Computed values

Calculations on an In_Al center (site 3 of 4) in triclinic intermetallic Ti3Al7 [P-1] (sublattice concentration 1/21) with rev-vdW-DF2 (remark: doubtful: it includes the strain energy of another functional's geometry) yield a ΔE_sub of 0.8 eV.